Simulation summary

VCsOBrCl3 (space group #1), (100) in-plane biaxial strain of -2% by PBEsol → lowest zone-center optical phonon frequency (negative if imaginary) 43.39 cm-1
Al8N5P3 (space group #156) by PET-OMat-S (machine-learned potential) → lowest zone-center optical phonon frequency (negative if imaginary) 41.74 cm-1
Mg4SSeTe2 (space group R3m) by r2SCAN → lowest zone-center optical phonon frequency (negative if imaginary) 32.06 cm-1
Ba2BiNbO6 (space group C2/m), -0.8% uniaxial strain along [001] by r2SCAN → lowest zone-center optical phonon frequency (negative if imaginary) 37.55 cm-1, average electronic part of the relative permittivity 5.461, long-wavelength index of refraction (isotropic average) 2.337
Pb5Se7 (space group #12) by PBEsol → lowest zone-center optical phonon frequency (negative if imaginary) -25.94 cm-1
Li3La2Ca (space group #123) by HISS → lowest zone-center optical phonon frequency (negative if imaginary) 46.49 cm-1
BiLi2KS4 (space group #121) by PBEsol → lowest zone-center optical phonon frequency (negative if imaginary) 78.50 cm-1
AgOsY2C (space group #123) by optB88-vdW → lowest zone-center optical phonon frequency (negative if imaginary) 44.51 cm-1
ScAgIn2 (space group Fm-3m) by r2SCAN → lowest zone-center optical phonon frequency (negative if imaginary) 82.21 cm-1
ordered Mg0.2Hg0.4Cd0.4S (space group #44) by r2SCAN → lowest zone-center optical phonon frequency (negative if imaginary) 20.56 cm-1
Fe2Na2OTe2 (space group #139), constrained to the Na2Fe2OSe2 lattice by CHGNet 0.3.0 (machine-learned potential) → lowest zone-center optical phonon frequency (negative if imaginary) -138.7 cm-1
ordered Mg0.4Zn0.6S0.2Se0.8 (space group #160) by r2SCAN → lowest zone-center optical phonon frequency (negative if imaginary) 32.71 cm-1, lattice thermal conductivity at room temperature, averaged over x, y and z 11.65 W/m-K, lattice thermal conductivity κ⊥ (normal to c) at room temperature 13.57 W/m-K, direction-averaged lattice contribution to the thermal conductivity at room temperature with every element isotopically pure 12.27 W/m-K
B3PAsSb (space group #8) by PET-OMat-S (machine-learned potential) → lowest zone-center optical phonon frequency (negative if imaginary) 149.4 cm-1, lattice thermal conductivity at room temperature, averaged over x, y and z 135.0 W/m-K, direction-averaged lattice contribution to the thermal conductivity at room temperature with every element isotopically pure 151.7 W/m-K
NiHf6Sb2 (space group #189), constrained to the Hf6NiGa2 lattice by PBEsol → lowest zone-center optical phonon frequency (negative if imaginary) 88.98 cm-1
Hf2PbCaO6 (space group #44), (100) in-plane biaxial strain of +3% by PBEsol → lowest zone-center optical phonon frequency (negative if imaginary) -44.02 cm-1, average electronic part of the relative permittivity 5.459, long-wavelength index of refraction (isotropic average) 2.336
TaBa2O4 (space group #139), under 6 GPa by r2SCAN → lowest zone-center optical phonon frequency (negative if imaginary) 99.52 cm-1